Simulation summary

| Formula | Symmetry | Functional | G [GPa] | Young's modulus E [GPa] |
|---|---|---|---|---|
| Ti3AlB4 | Pmmm | r2SCAN | 185.6 | 426 |